Calculated properties

formula & case & functional & remark & result \\
\hline
clean Mo(110) surface & reaction MoO2Cl2 → MoO2Cl* + Cl* at a full inhibitor layer of butylamine (bound by BuNH2 → C4H10N* + ½ H2; 5.9 per nm²), 1.54 nm² periodic slab, gas held at 10 Pa & transition-state theory on r2SCAN+rVV10 & not checked against measurements; from a constrained structure, not a true saddle; the inhibitors move aside, over an unknown barrier; the rate leaves out the wait in a deeper state, so may be far too fast; the top may be a constrained point on the way into the layer; with estimated vibrations & log10 of the reverse rate constant in s⁻¹ at 400 °C -18.5; log10 of the reaction probability at 400 °C -15.0 \\
amorphous Si$_{3}$N$_{4}$, surface groups: 4.3 NH$_{2}$/nm² + 4.3 NH/nm² & reaction aniline → NHPh* + H* (by N-H scission, opening one of the surface's Si-N bonds), 1.16 nm² periodic slab, gas held at 10 Pa & transition-state theory on rev-vdW-DF2//r2SCAN+rVV10 & this method missed its lab check on sticking probabilities; its edge-sharing tetrahedra may be unusually reactive; one patch of a glass that a learned potential made; the slab has a lower form & log10 of the reverse rate constant in s⁻¹ at 250 °C 0.8 \\